{"compound": "orthorhombic ZnSiN2", "space_group": "Pna21", "system": "Ga on Zn's site", "method": "a hydrogen-like model (on r²SCAN's band mass)", "remark": "a hydrogen-like estimate", "E_C − E_D for Ga (HSE06) [eV]": 0.05, "deepest defect transition level measured from the nearer of the VBM and CBM (HSE06) [eV]": 0.05}